| Formula | Space group | Theory | Remark | top zone-centre optical mode [cm-1] |
|---|---|---|---|---|
| monoclinic Rb2TcCl2I4 | #12 | DFT-PBEsol | without LO-TO splitting | 309 |
| LaTaSi3 | P63/mmc | PET-OMAD-S (machine-learned potential) | without LO-TO splitting | 498 |
| tetragonal Pb2HfRuO6 | #87 | DFT-PBEsol | without LO-TO splitting | 782 |
| rhombohedral V3Mn2Al2 | #166 | PET-OMat-S (machine-learned potential) | without LO-TO splitting | 368 |
| orthorhombic CsH2I | #59 | PET-OMat-S (machine-learned potential) | without LO-TO splitting | 4219 |
| BaIrNiZn | R3m | MACE-MPA-0 (machine-learned potential) | without LO-TO splitting | 208 |
| MoIr8 | I4/mmm | PET-MAD-S 1.6 (machine-learned potential) | without LO-TO splitting | 217 |
| ZrPbO4 | I41md | MACE-MPA-0+D3(BJ) (machine-learned potential) | without LO-TO splitting | 683 |